DFT results

According to r2SCAN meta-GGA, ZrCr₂ on an AlGaN₂(10-10) substrate has an interface energy of 0.45 J/m².

According to r²SCAN+rVV10 with HSE06 band edges, InTaO₄(11-1) (P2/c) deposited on Ag₂BaGeS₄(001) (I-42m) has a valence offset (film less substrate) of -3.04 eV and a conduction offset (film less substrate) of 0.70 eV.

At the r²SCAN+rVV10 with HSE06 band edges level, AlSb(110) (F-43m) deposited on Pb₃O₄(100) (Pbam) shows a valence offset (film less substrate) of 1.23 eV and a conduction offset (film less substrate) of 1.04 eV.

According to r2SCAN meta-GGA, YC₂ on an AlN(0001) substrate has an interface energy of 1.77 J/m².

At the r2SCAN meta-GGA level, the Mo₃Ta–a-Al₂O₃ interface (remark: a learned potential made the glass; this method failed a lab check: effective work function on HfO₂) shows an effective work function of 3.948 eV.

At the r2SCAN meta-GGA level, C substituting for Ge at the Al(001)/Ge(001) interface (sheet concentration of 1.55×10¹⁴ atoms/cm²) (remark: another sort of site lies lower; the Fermi level reaches a band edge; an idealized interface; this method failed its lab check) shows an electron barrier of 0.31 eV and a hole barrier of 0.04 eV.

At the r²SCAN with HSE06 band edges level, the crystalline Ru₃Ir–a-ZrO₂ interface, interfacial oxygen 7 nm⁻² (remark: a learned potential made the glass; doubtful) shows a hole barrier of 2.411 eV.

At the r²SCAN with hybrid band edges level, the interface between a-Ti₀.₈Zn₀.₂O₁.₈ and 1L-WS₂ (remark: a learned potential made the glass; this method failed its lab check) shows an electron barrier of 0.301 eV and a hole barrier of 2.275 eV.

According to r²SCAN with HSE06 band edges, MoPt₂Si₃ on an InGaP₂(110) substrate (remark: this method failed its lab check) has an electron barrier of 0.96 eV and a hole barrier of 0.77 eV.

According to r²SCAN with hybrid band edges, the interface between a-Al₀.₅Si₀.₅O₁.₂₇N₀.₃₂ and GaN (remark: a learned potential made the glass; this method failed a lab check: barrier for electrons) has an electron barrier of 3.084 eV.

According to r²SCAN+rVV10 with HSE06 band edges, Pm-3m TiRe(110) on C2/m Al2O3(100) (remark: this method failed a lab check: a barrier's change between two metals on one substrate) has an electron barrier of 2.07 eV and a hole barrier of 4.57 eV.

At the r²SCAN with HSE06 band edges level, YZn on Si(001) (remark: this method failed its lab check) shows an electron barrier of 0.14 eV and a hole barrier of 0.98 eV.

According to r²SCAN+rVV10 with dielectric-dependent hybrid r²SCAN band edges, F-43m GaSb(100) on F-43m InP(100), fit 2 has a valence offset (film less substrate) of 1.07 eV.

According to r²SCAN+rVV10, PdSe₂(001) (Pbca) grown on Ag₃PO₄(100) (P-43n) has a work of separation of 0.70 J/m², a shortest distance across of 2.63 Å and an interface dipole of -0.66 eV.

According to r2SCAN meta-GGA, P substituting for Si at the PdSi(001)/Si(111) interface (sheet concentration of 0.65×10¹⁴ atoms/cm²) (remark: a nearly equal site gives another shift; the reference site may not be converged; an idealized interface; this method failed its lab check) has a segregation energy (from the interior of Si) of -0.64 eV and a segregation energy (from the interior of PdSi) of -1.04 eV.

At the r²SCAN+rVV10 level, ZnTe(110) (F-43m) deposited on AgAlTe₂(110) (I-42d), coincidence cell 2 (remark: this method missed its lab check) shows a valence offset (film less substrate) of -0.14 eV and a conduction offset (film less substrate) of -0.14 eV.

At the r²SCAN+rVV10 level, La₂BiO₂(101) (I4/mmm) grown on Mo₂C(101) (Pbcn) shows a work of separation of 2.49 J/m², a shortest distance across of 1.98 Å and a contact potential of -0.89 eV.

At the r²SCAN+rVV10 with HSE06 band edges level, Fd-3m Si(111) on P63/m Si3N4(0001) shows a valence offset (film less substrate) of 1.72 eV and a conduction offset (film less substrate) of -2.95 eV. In the lab, the interface of Si with Si3N4 (amorphous) shows a valence band offset of 2 eV (Si's edge is the higher, film) and a conduction band offset of 2 eV (in size, film).

According to r²SCAN with HSE06 band edges, ScZn on 4H-SiC(000-1) (remark: this method failed its lab check) has an electron barrier of 1.24 eV and a hole barrier of 1.90 eV.

At the r²SCAN with hybrid band edges level, the interface between a-La₀.₈Be₀.₂O₁.₄ and 4H-SiC (remark: a learned potential made the glass; this method failed a lab check: barrier for electrons) shows an electron barrier of 0.311 eV.

According to r²SCAN+rVV10, Ti₂GaN(0001) (P6₃/mmc) grown on SiGe(110) (F-43m) has a shortest distance across of 2.49 Å and an interface dipole of 0.08 eV.

At the r²SCAN+rVV10 with HSE06 band edges level, 1L-MoS₂ contacted by Ti(0001) (remark: this method failed a lab check: a barrier's change between two contacts, against spectra) shows an electron barrier of 0.815 eV and a hole barrier of 1.263 eV.

According to HSE06 hybrid DFT, CuInS₂(110) (I-42d) deposited on BeTe(110) (F-43m) (remark: this method missed its lab check) has a conduction offset (film less substrate) of -1.71 eV.

According to r2SCAN meta-GGA, the Bi₃Ta–a-Al₂O₃ interface (remark: a learned potential made the glass; this method failed a lab check: effective work function on HfO₂) has an effective work function of 4.497 eV.

At the r2SCAN meta-GGA level, the largely disordered AlNi–a-Al₂O₃ interface, interfacial oxygen 4.5 nm⁻² (remark: a learned potential made the glass) shows a work function of the parted electrode of 4.716 eV.

At the r²SCAN+rVV10 level, TiIr₃(110) (Pm-3m) grown on SiGe(110) (F-43m) shows a shortest distance across of 2.31 Å and an interface dipole of -0.23 eV.

At the HSE06 + spin-orbit coupling level, the junction between AlₓGa₁₋ₓSb (x = 0.125) and InₓGa₁₋ₓAs (x = 0.5), (001) orientation, at the in-plane lattice constant of AlP₀.₃₇₅Sb₀.₆₂₅ shows an electron barrier from the first layer into the second of -0.861 eV, a hole barrier from the first layer into the second of 0.742 eV, a calculated first layer's gap of 0.739 eV and a calculated second layer's gap of 0.620 eV.

At the r²SCAN with HSE06 band edges level, Al3Au on amorphous HfO2 (remark: a learned potential made the glass; doubtful) shows a hole barrier of 4.501 eV.

At the r²SCAN+rVV10 with HSE06 band edges level, monolayer BiOI on Mg(0001) (remark: this method failed a lab check: a barrier's change between two contacts, against spectra) shows a hole barrier of 2.606 eV.

According to r²SCAN+rVV10 with HSE06 band edges, a vertical HfNBr/In2Se3-tet heterostructure of monolayers has an electron barrier from the lower sheet into the upper of -0.040 eV.

At the r2SCAN meta-GGA level, TiB on Ge(111) shows an interface energy of 1.27 J/m².

At the r²SCAN+rVV10 level, Mo₅Si₃(100) (I4/mcm) grown on BaNb₄O₆(001) (P4/mmm) shows a work of separation of 2.26 J/m², a shortest distance across of 2.01 Å and a contact potential of 1.05 eV.